Compound & Symmetry & System & Method & Remark & Result \\
\hline
rhombohedral SnSr$_{2}$I$_{6}$ & #166 & neutral interstitial Sn (Sn$_{\mathrm{i}}$), periodic cell with 36 atoms & LDA & - & calculated width of the largest electronic gap close to E$_{F}$ 1.240 eV; calculated energy of the lowest unoccupied state relative to the highest occupied state 0.000 eV \\
Sc5AlN6 & Pmmm & neutral Sc vacancy (site 3 of 3), 48-atom cell & HSE12s & doubtful: the moment doesn't fit the electron count, so bands are partly filled on this k-mesh & calculated width of the largest electronic gap close to E$_{F}$ 1.306 eV; calculated energy of the lowest unoccupied state relative to the highest occupied state 0.000 eV; total magnetic moment per cell 0.750 Bohr magnetons; maximum spin magnetic moment on a single atom 0.379 Bohr magnetons \\